Formula, Space group, System, Functional, Calculated bandgap [eV]
ZrFePb2O6, "Fm-3m, No. 225", on the lattice of TiFePb2O6, TM, 0.00
Zr2Hf2PtSe10, "P3m1, No. 156", +1.5% uniaxial strain along [11-20], BEEF-vdW, 0.18
CsTlRuBr6, "P4/nmm, No. 129", -, DFT-PBEsol, 0.00
Ba3Ag2Sb4, C2/m, +4.5% shear strain between [001] and [010], optB88-vdW, 0.00